Calculated properties

We ran r²SCAN+rVV10 on an inhibitor layer of (dimethylamino)trimethylsilane (bound by SiMe3(NMe2) → SiC3H9* + C2H6N*) on bare C54 TiSi2(001) surface (1.57 nm² cell, 0.6 molecules per nm²) (remark: the slab has a lower form) and found that its mean length of the Si-Si bonds to the surface is 2.37 Å, its mean net Bader charge of the largest adsorbed fragment per molecule is -0.14 e and its supercell dipole moment change from the uninhibited surface, positive when the positive end points to the vacuum is 0.50 e Å.